Formula & Case & Functional & Remark & E$_{t}$ − E$_{v}$ (+1/-1), a-La$_{2}$O$_{3}$ [eV] \\
\hline
a-La$_{2}$O$_{3}$/a-SiO$_{2}$ interface with a nearby oxygen vacancy & z = 6.1 Å into amorphous La$_{2}$O$_{3}$, with z = 0 at interface 1 & r2SCAN & one site in one model; the glass itself may hold the carrier; includes a wider rearrangement of the stack; the same calculation in HSE06 missed its lab check & 3.20 \\